Computed values

ZnCoO2 (space group Cm, No. 8), biaxial ε_∥ = -3%, (001) plane by MACE-MPA-0 (machine-learned potential) -> energy relative to the unstrained cell 12.27 meV/atom, mean in-plane stress, positive in tension -5.332 GPa
BaSnS2 (space group P21/c), +2% uniaxial strain along [010] by MACE-MPA-0 (machine-learned potential) -> energy relative to the unstrained cell 1.185 meV/atom, uniaxial stress, positive in tension 0.610 GPa
ordered NbAs0.25P0.75 (space group C2, No. 5), -1.2% uniaxial deformation along [010] by PET-OMat-S (machine-learned potential) -> energy relative to the unstrained cell 1.450 meV/atom, uniaxial stress, positive in tension -2.260 GPa
Cu2Co3 (space group P3m1, No. 156), biaxial ε_∥ = +2%, (0001) plane by MEAM (force field) -> energy relative to the unstrained cell 8.343 meV/atom, mean in-plane stress, positive in tension 5.588 GPa
AlTa8ZrC6 (space group P-6m2, No. 187), biaxial ε_∥ = -1.6%, (0001) plane by SevenNet-l3i5 (machine-learned potential) -> energy relative to the unstrained cell 7.426 meV/atom, mean in-plane stress, positive in tension -5.679 GPa
GaIn3Sc2N6 (space group Cm, No. 8), biaxial ε_∥ = -1.2%, (001) plane by PBEsol -> energy relative to the unstrained cell 4.005 meV/atom, mean in-plane stress, positive in tension -4.508 GPa
AlBN2 (space group P-4m2, No. 115), strained +1.2% in shear between [100] and [001] by r2SCAN -> energy relative to the unstrained cell 0.827 meV/atom, shear stress 2.725 GPa
LaNiBN (space group P4/nmm), +2.4% biaxial strain in the (110) plane by CHGNet 0.3.0 (machine-learned potential) -> energy relative to the unstrained cell 7.402 meV/atom, mean in-plane stress, positive in tension 3.227 GPa
Sn2CSiO8 (space group C2, No. 5), biaxial ε_∥ = +2%, (100) plane by PET-OMat-S (machine-learned potential) -> energy relative to the unstrained cell 1.493 meV/atom, mean in-plane stress, positive in tension 0.844 GPa
rock-salt AgBr (space group Fm-3m), +0.5% biaxial strain in the (111) plane by PBEsol -> energy relative to the unstrained cell 0.125 meV/atom, mean in-plane stress, positive in tension 0.176 GPa
pyrite-type RuS2 (space group Pa-3), +1.5% biaxial strain in the (001) plane, other dimensions held by PBEsol -> energy relative to the unstrained cell 10.03 meV/atom, mean in-plane stress, positive in tension 7.180 GPa
GaAl2B3N6 (space group Cm), +1.5% uniaxial strain along [010] by PBE+D3(BJ) -> energy relative to the unstrained cell 3.451 meV/atom, uniaxial stress, positive in tension 8.437 GPa
γ′-Fe4C, biaxial ε_∥ = +1%, (001) plane by PET-OMat-S (machine-learned potential) -> energy relative to the unstrained cell 2.087 meV/atom, mean in-plane stress, positive in tension 3.050 GPa
nevskite (bismuth monoselenide) (space group P-3m1, No. 164), biaxial ε_∥ = -4.5%, (0001) plane by GFN1-xTB (tight binding) -> energy relative to the unstrained cell 26.14 meV/atom, mean in-plane stress, positive in tension -3.585 GPa
CrMo2VN4 (space group P-6m2, No. 187), strained +1.8% in shear between [11-20] and [0001] by PET-OMAD-S (machine-learned potential) -> energy relative to the unstrained cell 2.246 meV/atom, shear stress 4.490 GPa
AlGa2As2Sb (space group Cm, No. 8), strained +1.5% in shear between [001] and [010] by PET-MAD-S 1.6 (machine-learned potential) -> energy relative to the unstrained cell 0.549 meV/atom, shear stress 0.492 GPa